Q: What does DFT (PBEsol) give for a neutral In-site vacancy (V<sub>In</sub>) in ordered In<sub>0.2</sub>Al<sub>0.8</sub>P (space group I-4m2, tetragonal) (50-atom simulation cell)?
A: The calculated largest E<sub>g</sub> near the Fermi energy is 0.960 eV and the calculated electronic gap between occupied and empty levels is 0.000 eV.

Task: estimate the DFT (PBEsol) result for a substitutional Sb impurity at the Zn site (Sb<sub>Zn</sub>) (site 1 of 2) in CdZn<sub>2</sub>S<sub>3</sub> (space group R3m, rhombohedral) (1/8 substitution) (remark: doubtful: the moment doesn't fit the electron count, so bands are partly filled on this k-mesh).
Answer: calculated largest E<sub>g</sub> near the Fermi energy 0.627 eV and calculated electronic gap between occupied and empty levels 0.000 eV

Q: What does HSE06 hybrid DFT give for a substitutional S impurity at the O site (S<sub>O</sub>) (site 2 of 4) in SrBi<sub>2</sub>O<sub>4</sub> (space group C2/m, monoclinic) (x_S = 6.25%)?
A: The calculated largest E<sub>g</sub> near the Fermi energy is 3.347 eV and the calculated electronic gap between occupied and empty levels is 3.347 eV.

Q: What does r2SCAN meta-GGA give for Pb<sub>5</sub>CdSe<sub>3</sub>Te<sub>3</sub> (space group Pmm2, orthorhombic)?
A: The calculated largest E<sub>g</sub> near the Fermi energy is 0.660 eV and the calculated electronic gap between occupied and empty levels is 0.660 eV.

Q: What does HSE06 hybrid DFT give for a neutral Al-site vacancy (V<sub>Al</sub>) (site 1 of 2) in ordered In<sub>0.125</sub>Ga<sub>0.625</sub>Al<sub>0.25</sub>Sb (space group P1, triclinic) (32-atom simulation cell)?
A: The calculated largest E<sub>g</sub> near the Fermi energy is 0.262 eV and the calculated electronic gap between occupied and empty levels is 0.000 eV.

Q: What does DFT-LDA give for P substituting for O (1-fold site) in AgCrO3F (space group C2/m) (1 in 12)?
A: The calculated largest E<sub>g</sub> near the Fermi energy is 0.405 eV and the calculated electronic gap between occupied and empty levels is 0.172 eV.

Q: What does HSE06 hybrid DFT give for A-type Y2O3 (space group P-3m1)?
A: The calculated largest E<sub>g</sub> near the Fermi energy is 5.750 eV and the calculated electronic gap between occupied and empty levels is 5.750 eV.
When Y2O3 (Ia-3) is measured, the band gap is 5.6 eV (approximate).

Q: What does HSE06 hybrid DFT give for a substitutional N impurity at the O site (N<sub>O</sub>) (site 4 of 4) in BaRuO<sub>4</sub> (space group P2<sub>1</sub>/c, monoclinic) (1/16 substitution)?
A: The calculated largest E<sub>g</sub> near the Fermi energy is 1.767 eV, the calculated electronic gap between occupied and empty levels is 1.767 eV, the net spin magnetic moment per cell is 7 Bohr magnetons and the maximum spin magnetic moment on a single atom is 0.942 Bohr magnetons.

Q: What does HSE06 hybrid DFT give for a substitutional Cu impurity at the Zn site (Cu<sub>Zn</sub>) in BeZn<sub>3</sub>Se<sub>4</sub> (space group P-43m, cubic) (1/12 substitution)?
A: The calculated largest E<sub>g</sub> near the Fermi energy is 2.580 eV and the calculated electronic gap between occupied and empty levels is 0.000 eV.

Task: estimate the HSE06+D3 result for NaCN<sub>4</sub>H<sub>3</sub>O (space group Pmma, orthorhombic).
Answer: calculated largest E<sub>g</sub> near the Fermi energy 6.262 eV and calculated electronic gap between occupied and empty levels 6.262 eV

Task: estimate the DFT (PBEsol) result for a neutral Cd-site vacancy (V<sub>Cd</sub>) (site 2 of 4) in ordered CdS<sub>0.5</sub>Te<sub>0.5</sub> (space group Cm, monoclinic) (32-atom simulation cell).
Answer: calculated largest E<sub>g</sub> near the Fermi energy 0.386 eV and calculated electronic gap between occupied and empty levels 0.000 eV

Q: What does B3PW91 give for KCuH<sub>2</sub> (space group C2/m, monoclinic)?
A: The calculated largest E<sub>g</sub> near the Fermi energy is 2.704 eV and the calculated electronic gap between occupied and empty levels is 2.704 eV.